First-principles data

compound & case & theory & remark & energy cost of releasing the etch product from the surface into the gas phase [eV] \\
\hline
fluorinated α-Al$_2$O$_3$(0001) with 10.2×10¹⁴ F/cm² & reaction Al(NMe3)* + 3 F* → Al vacancy + AlF3(NMe3)(g) at a top Al atom (originally bonded to 3 F and 3 O), rebuilt surface, 1.37 nm² simulation cell & ωB97M-V//r²SCAN+rVV10 & not checked against measurements; a state may be metastable; the surface has many rebuilt forms, and lower ones may exist & 4.45 \\
amorphous SiO$_2$ with a free OH coverage of 1.4 per nm² & reaction Si(HCOO)4* + 4 H* (on O) → Si vacancy holding 4 H + Si(HCOO)4(g) at a top Si atom (originally bonded to 4 O), 1.45 nm² slab cell & RPBE//r²SCAN+rVV10 & not checked against measurements; a state may be metastable; another Si also takes a fifth neighbour, which the equation doesn't show; one patch of a glass that a learned potential made; the site is in a strained three-membered ring; the surface is metastable, as it has a lower form & -0.24 \\